Q: What does PET-MAD-S 1.6 (machine-learned potential) give for orthorhombic PtK2SeS (Pmmn, #59) (m/n superlattice, m = 2, n = 2)?
A: The volume per atom is 25.7 Å^3/atom.

Task: estimate the PBE result for orthorhombic NbScO4 (Cmmm, #65).
Answer: volume per atom 12.1 Å^3/atom

Task: estimate the MACE-MPA-0 (machine-learned potential) result for rhombohedral Sn2BiLiO6 (R3, #146).
Answer: volume per atom 13.0 Å^3/atom

Task: estimate the LAK result for monoclinic Nb2VTaC2N2 (Pm, #6) (m/n superlattice, m = 1, n = 1).
Answer: volume per atom 10.9 Å^3/atom